DFT results

Calculations on trigonal CaMgNiF6 [P-31c, #163] with hybrid DFT (HSE06) yield a largest magnitude of the magnetisation integrated over one Ni-centred atomic sphere of 1.76 μ_B.
With r2SCAN+rVV10, we obtain for tetragonal Ba2Rh3PdBi4 [P-4m2, #115] an imaginary part of the interband dielectric function at 3 eV of 7.3 and an imaginary part of the interband dielectric function at 5 eV of 7.6.
Calculations on triclinic LiTl(IO3)4 [P-1, #2] with r2SCAN+rVV10 yield a calculated E_gap of 2.81 eV.
Calculations on orthorhombic Ba2SiS [Cmcm, #63] with r2SCAN+rVV10 yield a mean interband ε″ (800–2500 nm) of 5.6.
Calculations on orthorhombic Er5Ni2Te2 [Cmcm, #63] with DFT (r2SCAN) yield a free-carrier plasma energy without interband screening of 1.68 eV, a minimum Drude plasma frequency over polarization directions of 1.32 eV, an energy of the lowest plasmon mode of 14.93 eV, a solar absorptance of an opaque sample of 53 %, a T_vis of a 10 nm film of 37 % and a hyperbolic window width of 0.00 eV.
With DFT (r2SCAN), we obtain for tetragonal LaAu2Al4Ge [P4/nmm, #129] a La 5d partial density of states at the Fermi level per eV per La atom of 0.29, a La 4f partial density of states at the Fermi level per eV per La atom of 0.12, an Au 5d partial density of states at the Fermi level per eV per Au atom of 0.029, an Al 3p partial density of states at the Fermi level per eV per Al atom of 0.14, a Ge 4s partial density of states at the Fermi level per eV per Ge atom of 0.014 and a Ge 4p partial density of states at the Fermi level per eV per Ge atom of 0.19.
With DFT (r2SCAN), we obtain for BaPt3As [Cmcm] a L* of 74, a colour parameter a* of 0.00, a CIELAB b* of -3 and a chroma (C*ab) of 3.
Calculations on monoclinic Co(C10H8N2)(C2O4) [C2, #5] with r2SCAN+rVV10 yield a second-order elastic constant C11 of 51.5 GPa, a second-order elastic constant C12 of 12.2 GPa, a second-order elastic constant C13 of 38.6 GPa, a second-order elastic constant C22 of 66.8 GPa, a second-order elastic constant C23 of 11.4 GPa and a second-order elastic constant C33 of 47.5 GPa.
Calculations on tetragonal TiWZn [P4/nmm, #129] with DFT (r2SCAN) yield a Ti 3d electron count per atom (filled states) of 3.0, an occupied Ti 3d band center relative to the Fermi level of -1.96 eV, a W 5d electron count per atom (filled states) of 5.0, an occupied W 5d band center relative to the Fermi level of -2.72 eV, a Zn 3d electron count per atom (filled states) of 10 and an occupied Zn 3d band center relative to the Fermi level of -7.87 eV.
Calculations on rhombohedral Y3AuZn8 [R3m, #160] with DFT (r2SCAN) yield a 450 nm reflectance of 57 %, a 550 nm reflectance of 60 %, a 633 nm reflectance of 63 % and a 650 nm reflectance of 64 %.
With r2SCAN+U, we obtain for rhombohedral La2MgVO6 [R-3, #148] a NV (300 K) of 1.4e+21 cm^-3, a ΔE to next VB (same spin) of 1.59 eV and an energy offset to the valence-band maximum of the other spin channel of 1.50 eV.
With DFT (r2SCAN), we obtain for tetragonal MnNi7Bi2As2 [I4/mmm, #139] a local magnetic moment on Mn of 3.64 μ_B and a local magnetic moment on As of -0.03 μ_B.
With r2SCAN+U, we obtain for monoclinic K2NpCl7 [C2/c, #15] a K-site Vzz of 0.94 ×10²¹ V/m², a K quadrupolar asymmetry parameter ηQ of 0.51, a size of the K NMR quadrupolar coupling CQ of 1.37 MHz and a highest K NQR frequency of 0.715 MHz.
With r2SCAN+rVV10, we obtain for trigonal RbBaYCl6 [P-31c, #163] a CBM effective mass of 3.80 m_e.
Calculations on trigonal BaLaMg2In2 [P-3m1, #164] with DFT (r2SCAN) yield an incompressibility of 35 GPa.
Calculations on trigonal LiBa2TcH6 [P-3m1, #164] with DFT (r2SCAN) yield a Pugh's ductility index (B/G) of 1.68, a compressional wave velocity of 3.84 km s⁻¹, a transverse sound velocity of 2.21 km s⁻¹, an average sound velocity of 2.46 km s⁻¹, a Debye temp. of 309 K and a minimum lattice thermal conductivity of 0.82 W/mK.
With DFT (r2SCAN), we obtain for monoclinic Ag2O(SO4) [C2/m, #12] a heat of formation of -0.78 eV/atom.
Calculations on monoclinic C12H10CuN2O6 [Cc, #9] with r2SCAN+rVV10 yield a ∂Eg/∂p of 13.6 meV/GPa, a calculated ∂Eg/∂(ln V) of -0.27 eV, a calculated volume deformation potential of the minimum direct band gap of -0.32 eV and a modulus of hydrostatic compression of 20.1 GPa.
With r2SCAN+rVV10, we obtain for tetragonal BaCoSn [P4/nmm, #129] a resistivity × MFP, worst axis of 107 ×10⁻¹⁶ Ω m².
Calculations on DyNiSb2 [P4/nmm] with DFT (r2SCAN) yield a 450 nm reflectance of 53 %, a 550 nm reflectance of 41 %, a 633 nm reflectance of 49 % and a 650 nm reflectance of 51 %.
With DFT (r2SCAN), we obtain for orthorhombic Sr3Pd2Zn3 [Cmcm, #63] a NN Pd–Zn separation of 2.58 Å, a NN Sr–Zn separation of 3.14 Å and a NN Sr–Pd separation of 3.23 Å.
With DFT (r2SCAN), we obtain for tetragonal Fe6RhIr [P4/mmm, #123] an average partial charge on iron by Bader partitioning of 0.33 e, an average partial charge on rhodium by Bader partitioning of -0.84 e and an average partial charge on iridium by Bader partitioning of -1.13 e.
With DFT (r2SCAN), we obtain for Sc3SiC3 [Cmcm] a real part of the dielectric constant at a wavelength of 633 nm of 7.1 and an ε″(633 nm) of 9.7.
Calculations on orthorhombic BaAg2Zn3 [Cmcm, #63] with DFT (r2SCAN) yield a resistivity × MFP, worst axis of 18.3 ×10⁻¹⁶ Ω m².